SnAg2Au (space group P4/mmm), point defect In_{Sn}, 1 in 8 | r2SCAN meta-GGA | lattice constant a: 4.142 Å | lattice constant c: 4.388 Å | mean distance from the doped site to its 12 nearest neighbours: 2.972 Å | change in volume per atom: -0.363 %
Ga2Pt2CaBa (space group P-3m1) | r2SCAN meta-GGA | lattice constant a: 4.398 Å | lattice constant c: 8.411 Å
ScY2As2 (space group P4/mbm) | r2SCAN meta-GGA | lattice constant a: 7.551 Å | lattice constant c: 3.988 Å
Fr2Se, (110) slab, about 15 Å thick | DFT (PBEsol) | lattice constant a: 5.962 Å | lattice constant b: 8.431 Å | mean distance to the nearest neighbour: 3.594 Å | height between the outermost atoms: 12.03 Å